At the r2SCAN+rVV10 level, the manganese indium aluminum selenide MnIn2AlSe6 (space group C2/c, No. 15) shows an enthalpy of formation of -0.71 eV/atom.
At the DFT (r2SCAN) level, the rubidium ytterbium oxide Rb5YbO4 (space group Pmmn, No. 59) shows an enthalpy of formation of -1.71 eV/atom.
At the r2SCAN+rVV10 level, IrBr2Cl6 (space group C2/c, No. 15) shows an enthalpy of formation of -0.37 eV/atom.
At the DFT (r2SCAN) level, NaSi6 (space group Cmcm) shows an enthalpy of formation of 0.04 eV/atom.